{"formula": "triclinic La6GeAs3S2", "sg": "No. 2", "case": "V_As^{×} (site 1 of 2), 36-atom simulation cell, with respect to the elemental phases", "xc": "PET-OMat-S (machine-learned potential)", "E_form [eV]": 3.4}
{"formula": "NpAsSe", "sg": "P4/nmm", "case": "neutral Np vacancy, 24-atom cell, from the pure elements", "xc": "PET-OMat-S (machine-learned potential)", "E_form [eV]": 3.0}
{"formula": "orthorhombic BaZnCl4", "sg": "No. 60", "case": "Cl_i^{×}, 24-atom simulation cell, with respect to the elemental phases", "xc": "PBEsol", "E_form [eV]": 0.9}
{"formula": "rhombohedral BaHf4S8", "sg": "No. 166", "case": "V_S^{×} (site 2 of 2), 26-atom simulation cell, with respect to the elemental phases", "xc": "r²SCAN", "E_form [eV]": 4.5}
{"formula": "tetragonal InGa5P6", "sg": "No. 115", "case": "V_Ga^{×} (site 1 of 3), 24-atom simulation cell, with respect to the elemental phases", "xc": "HSE06", "remark": "doubtful: it includes the strain energy of another functional's geometry", "E_form [eV]": 5.3}
{"formula": "Sr2Bi3", "sg": "Pnna", "case": "neutral Bi vacancy (10-fold site), 40-atom cell, Bi-rich", "xc": "HSE06", "remark": "doubtful: it includes the strain energy of another functional's geometry", "E_form [eV]": 1.1}
{"formula": "Na2AuSn3", "sg": "P63/mmc", "case": "neutral Au-on-Na antisite (6-fold site), 24-atom cell, from the pure elements", "xc": "HSE06", "remark": "doubtful: it includes the strain energy of another functional's geometry", "E_form [eV]": 1.3}
{"formula": "tetragonal La2Pd3AgGe4", "sg": "No. 115", "case": "Ge_Pd^{×} (5-fold site), 30-atom simulation cell, with respect to the elemental phases", "xc": "r²SCAN", "E_form [eV]": 1.1}
{"formula": "triclinic Pt5Cu3", "sg": "No. 1", "case": "Pt_Cu^{×} (site 1 of 3), 24-atom host supercell, Cu-rich regime", "xc": "HSE06", "remark": "doubtful: it includes the strain energy of another functional's geometry", "E_form [eV]": 0.7}
{"formula": "trigonal Zr3TiSb2As2", "sg": "No. 156", "case": "Ti_Sb^{×} (next to 3 Ti and 3 Zr), 32-atom simulation cell, with respect to the elemental phases", "xc": "r²SCAN", "E_form [eV]": 3.8}
{"formula": "tetragonal Ca2Cu4Si3P", "sg": "No. 99", "case": "Si_P^{×}, 40-atom simulation cell, with respect to the elemental phases", "xc": "r²SCAN", "E_form [eV]": 0.8}
{"formula": "Cd4Hg2S5Te", "sg": "C222", "case": "neutral S-on-Hg antisite, 24-atom cell, from the pure elements", "xc": "vdW-DF-cx", "remark": "doubtful: it includes the strain energy of another functional's geometry", "E_form [eV]": 2.1}
{"formula": "trigonal Sc4Ga2CN", "sg": "No. 164", "case": "Ga_Sc^{×} (next to 3 N), 32-atom simulation cell, with respect to the elemental phases", "xc": "vdW-DF2", "remark": "doubtful: it includes the strain energy of another functional's geometry", "E_form [eV]": 2.6}
{"formula": "trigonal HfTiSe2Te2", "sg": "No. 164", "case": "Se_Te^{×}, 54-atom simulation cell, with respect to the elemental phases", "xc": "rVV10", "E_form [eV]": -0.8}
{"formula": "trigonal Ca3Au4Zn2In2", "sg": "No. 164", "case": "In_Au^{×} (8-fold site), 33-atom simulation cell, with respect to the elemental phases", "xc": "HSE06", "remark": "doubtful: it includes the strain energy of another functional's geometry", "E_form [eV]": 1.0}
{"formula": "KRuTeO6", "sg": "P312", "case": "neutral Ru interstitial, 27-atom cell, from the pure elements", "xc": "PBEsol", "remark": "not the ground state", "E_form [eV]": -0.8}